PBEsol gives the (100) surface of tetragonal Au1 Cl1 Fr1 I2 (I4/mmm) (4.1 Å film) an electron affinity of 4.9 eV.

LDA gives a 2D slab of monoclinic Hf2 Se10 Zr3 (C2/m) (1 layer) an electron affinity of 5.4 eV.

HSE06 gives the (100) surface of tetragonal Hg1 Te5 Zn4 (I$\bar{4}$m2) (8.7 Å film) an electron affinity of 3.5 eV.

WC predicts that the (001) surface of monoclinic F8 Si1 Sr2 (C2/m) (13.1 Å film) has an electron affinity of 0.7 eV.

WC gives a neutral Br vacancy defect (next to 1 Ca and 2 Pb) in a sheet of Br6 Ca1 Pb2 (27-atom cell) (remark: doubtful) an electron affinity of 4.4 eV.

HSE12s predicts that a 2D slab of trigonal Hf1 Se6 Sn2 (P$\bar{3}$1m) (2 layers) has an electron affinity of 5.7 eV.

PBEsol+D3(BJ) gives the (100) surface of SrCaGe (P4/nmm) (22.0 Å film) an electron affinity of 2.7 eV.

r2SCAN gives the (010) surface of PbN3Br (Pnma) (8.4 Å film) an electron affinity of 3.1 eV.

LDA gives a 2D slab of rhombohedral Hf1 S6 Sn1 Ti1 (R3) (2 layers) (remark: doubtful: the cells may differ in a second way, such as a distortion that only some of them made, so their differences needn't come from the stated change) an electron affinity of 6.3 eV.

BLYP gives the (100) surface of tetragonal Pb2 Se1 Te1 (I4$_{1}$/amd) (15.7 Å film) an electron affinity of 3.6 eV.

r2SCAN+D3(BJ)-ATM gives the (100) surface of LiCaBi (Pnma) (7.7 Å film) an electron affinity of 2.9 eV.

r2SCAN gives the (001) surface of monoclinic Bi1 F1 O2 Pb1 (P2$_{1}$/m) (14.4 Å film) an electron affinity of 2.1 eV.

PBEsol+D3(BJ) gives the (0001) surface of trigonal As2 Sr3 (P$\bar{3}$m1) (20.2 Å film) an electron affinity of 2.1 eV.

revTPSS gives a sheet of BiSb3SeTe5 (remark: doubtful) an electron affinity of 4.3 eV.

HSEsol gives the (11$\bar{2}$0) surface of trigonal F6 Ga1 Li1 Tl2 (P$\bar{3}$m1) (11.7 Å film) an electron affinity of 2.2 eV.

PBEsol predicts that P incorporated on the Se sublattice (site 2 of 2) in a sheet of Mo2 S1 Se2 Te1 (1 in 12) (remark: doubtful) has an electron affinity of 4.7 eV.

HSE06 predicts that the (100) surface of LuScO3 (Pnma) (11.3 Å film) has an electron affinity of 2.2 eV.

HSE06 gives the (10-10) surface of Pb3Se2Te (P-3m1) (11.4 Å film) an electron affinity of 3.8 eV.

r2SCAN predicts that the (010) surface of monoclinic Al2 In3 P5 (C2/m) (3.7 Å film) has an electron affinity of 4.6 eV.

r2SCAN+SOC gives the (010) surface of orthorhombic Cd1 O2 Zn1 (Cmc2$_{1}$) (19.0 Å film) an electron affinity of 5.2 eV.

r2SCAN+D3(BJ)-ATM gives a neutral Hf-on-Sn antisite in a sheet of HfSnPtSe6 (36-atom cell) an electron affinity of 4.8 eV.

PBEsol gives the (010) surface of CdGeN2 (Pna21) (10.3 Å film) an electron affinity of 4.8 eV.

r2SCAN+D3(BJ)-ATM gives a 2D slab of rhombohedral Cl6 Na2 Zr1 (R$\bar{3}$) (1 layer) an electron affinity of 4.3 eV.

PBEsol+D3(BJ) predicts that the (010) surface of monoclinic Ga2 P1 Sb1 (Cm) (10.2 Å film) has an electron affinity of 4.1 eV.